## bare Cu(111) versus amorphous SiO2 with 4.1 OH per nm², initial uptake of MoCl5 after the inhibitor 3-hexyne (100 Pa; a layer with a one-molecule gap in each cell wherever it stays), precursor at 10 Pa
transition-state theory on rev-vdW-DF2//r2SCAN+rVV10 (no better than guessing on published processes) results
remark: this method missed its lab check on sticking probabilities; first steps on ideal surfaces, not a film's selectivity; one patch of a glass that a learned potential made; the slab has a lower form; this approach missed its lab check on selectivity; uptake on Cu(111) may be too high; uptake on SiO2 may be too low
lg of the substrate-to-substrate uptake rate ratio, Cu(111) divided by SiO2, T = 250 °C: 2.0
lg of the substrate-to-substrate uptake rate ratio, Cu(111) divided by SiO2, T = 400 °C: 2.5
lg of the substrate-to-substrate uptake rate ratio, Cu(111) divided by SiO2, T = 550 °C: 1.9